DFT results

Sn2Si6C7Ge (R3m), neutral Sn vacancy (site 1 of 2), 48-atom cell, from the pure elements; r2SCAN; E$_f$: 4.22 eV
Zn$_3$SeTe$_2$ (No. 9); PBEsol; heat of formation: -0.48 eV/atom
CdSb2O6 (P-31m), Mo substituting for Sb, 1 in 6; vdW-DF; net μ$_{spin}$ per cell: 0.926 Bohr magnetons; largest on-site spin moment: 0.639 Bohr magnetons
Pb$_2$CdSeTe$_2$ (No. 156); HISS; calculated direct gap E$_g$,dir: 1.371 eV